r2SCAN+rVV10 gives the neutral iridium vacancy (V(Ir)) (site 1 of 2) in Ti6Ir7Al16 (Fm-3m, no. 225) (29-atom supercell, referenced to the pure elements) (remark: doubtful: it includes the strain energy of another functional's geometry) an E_f of 3.21 eV. PBEsol predicts that neutral antisite zinc on the yttrium sublattice (Zn(Y)) (next to 6 Ga and 1 Zn) in Y4ZnGa3 (Pmm2, no. 25) (32-atom supercell, referenced to the pure elements) has an E_f of 1.84 eV. WC gives the neutral gallium vacancy (V(Ga)) (5-fold site) in Y2AuCu4Ga3 (P-4m2, no. 115) (30-atom supercell, referenced to the pure elements) (remark: doubtful: it includes the strain energy of another functional's geometry) an E_f of 1.36 eV. PBEsol gives a neutral Si-on-Ti antisite in HfTiMoSi6 (P2) (36-atom cell, from the pure elements) an E_f of 4.20 eV. HSE06 gives the neutral germanium vacancy (V(Ge)) (site 4 of 7) in Ge7Si (Pm, no. 6) (32-atom cell, Si-rich growth conditions) (remark: doubtful: it includes the strain energy of another functional's geometry) an E_f of 3.23 eV. r2SCAN+SOC gives the neutral tin vacancy (V(Sn)) in WSn3S4Se4 (R3m, no. 160) (48-atom supercell, referenced to the pure elements) (remark: doubtful: it includes the strain energy of another functional's geometry) an E_f of 2.19 eV. PBEsol predicts that the neutral arsenic vacancy (V(As)) in skutterudite LaOs4As12 (34-atom supercell, referenced to the pure elements) has an E_f of 3.27 eV. SevenNet-l3i5 (machine-learned potential) gives neutral antisite tin on the selenium sublattice (Sn(Se)) (site 1 of 3) in Sc6SnSe5 (C2/m, no. 12) (36-atom supercell, referenced to the pure elements) an E_f of 2.15 eV.